formula & symmetry & system & theory & mean surface energy γ [J/m2] & mean direction-averaged surface stress (tensile positive) [N/m] \\
\hline
HfZrMnRh & P4mm & (100) surface, ending in HfZr over MnRh and, on the other side, ending in MnRh over HfZr & DFT (r2SCAN) & 2.91 & 1.3 \\
monoclinic AlZn3Ni2La2 & Cm & (100) face, La-terminated, with 2 Zn beneath and, on the other side, La-terminated, with ZnAl beneath & DFT (r2SCAN) & 1.10 & 1.7 \\
Heusler ScPd2Al & Fm-3m & (111) surface, ending in Sc over Pd and, on the other side, ending in Pd over Al & DFT (r2SCAN) & 1.59 & 2.8 \\
monoclinic Au3AgSc & Cm & (001) face, terminated by half a plane of Au, with Ag beneath and, on the other side, terminated by half a plane of Au, with Au and Sc beneath & DFT (r2SCAN) & 1.29 & 1.1 \\